compound & symmetry & case & theory & remark & result \\
\hline
NaLiZnTe2 & #156 & - & MS-B86bl & - & hole mass (harmonic mean over directions) 0.403 m_e \\
Ti2NbSn & Cmcm & (001) surface, 9.4 Å film & r²SCAN & - & mean distance to the nearest neighbour 2.755 Å; distance between the film's outermost nuclei 7.646 Å; shortest distance between two atoms 2.705 Å \\
WRuCoSi3 & #25 & - & PBEsol & - & density of states within about 0.4 eV of the Fermi level 0.417 states/eV per atom \\
YAu2In & P63/mmc & - & MACE-MPA-0 (machine-learned potential) & - & elastic constant C44 37.45 GPa; Poisson's ratio (Hill average) 0.323; longitudinal speed of sound in a polycrystal 3.554 km/s; transverse speed of sound in a polycrystal 1.818 km/s; elastic Debye temperature 215.3 K \\
BaScP & P4/nmm & (100) surface, 10.5 Å film & TASK & - & density of states within about 0.2 eV of the Fermi level 0.896 states/eV per atom \\
ZrCo2Ni4 & - & (101)-oriented film, about 11 Å thick (on the ordered crystal's own axes), with Au for the outermost Ni & r²SCAN & doubtful: the cell isn't fully relaxed & density of states within about 0.2 eV of the Fermi level 0.737 states/eV per atom; spin polarisation near the Fermi level -36.52 %; largest spin moment on one atom 1.968 μB \\
AuCu4 & I4/mmm & - & PET-MAD-S 1.6 (machine-learned potential) & - & volume 12.8 Å³/atom \\
Hf6PtIn2 & #189 & neutral Hf vacancy defect (VHf) (13-fold site), 27-atom cell & r²SCAN+SOC & - & density of states within about 0.4 eV of the Fermi level 0.770 states/eV per atom \\